Q: What does ωB97M-V//r2SCAN+rVV10 give for BCl₃ on the hydroxylated (1̄11) facet of monoclinic-phase HfO₂ bearing both terminal (2.3 nm⁻²) and bridging (2.3 nm⁻²) OH (coverage 0.76 per nm², intact) (remark: not checked against measurements; a bond of the surface opens)?
A: The adsorption energy (negative if bound) is -2.46 eV.

Q: What does r2SCAN+rVV10 give for Hf(NMe2)4 adsorbed on fluorinated monoclinic ZrO2(-111), with 18.0 F per nm² (coverage 0.75 per nm², intact) (remark: not checked against measurements; the surface is metastable, as it has a lower form; a bond of the surface opens)?
A: The adsorption energy (negative if bound) is -2.54 eV.

Task: estimate the r2SCAN+rVV10 result for BF₃ on beta-Si₃N₄ (0001) having 6.0 NH₂/nm² plus 6.0 NH/nm² (coverage 0.67 per nm², intact) (remark: not checked against measurements).
Answer: adsorption energy (negative if bound) -1.49 eV

Task: estimate the HSE06-D3//r2SCAN+rVV10 result for Pt(MeCp)Me3 adsorbed on amorphous Al2O3 with 7.2 F per nm² (coverage 0.90 per nm², intact) (remark: not checked against measurements; one small patch, and a learned potential made the glass; the surface is metastable, as it has a lower form).
Answer: adsorption energy (negative if bound) -1.21 eV

Task: estimate the rev-vdW-DF2 result for Ti(OMe)4 adsorbed on bare Ir(111) (coverage 0.98 per nm², intact) (remark: the same calculation in r2SCAN+rVV10 missed its lab check; counts from the monomer, though the vapour can be largely dimers).
Answer: adsorption energy (negative if bound) -1.98 eV

Q: What does optB88-vdW//rev-vdW-DF2 give for AlBr₃ on Al-terminated Al₃Ti(110) (remark: the same calculation in rev-vdW-DF2 missed its lab check)?
A: The adsorption energy (negative if bound) is -2.18 eV and the formation energy (against Al(s), HBr(g) and H2(g)) is -5.44 eV.

Q: What does RPA@PBEsol//r2SCAN+rVV10 give for H₂S on Si(111) whose top Si atoms each carry one Cl (coverage 0.87 per nm², intact) (remark: not checked against measurements)?
A: The adsorption energy (negative if bound) is -0.10 eV.

Task: estimate the RPBE-D3//r2SCAN+rVV10 result for α-cristobalite SiO₂(101) with 4.9 Si-CH₃ per nm² and adsorbed NH₂ (coverage 0.61 per nm², intact) (remark: not checked against measurements).
Answer: adsorption energy (negative if bound) -0.28 eV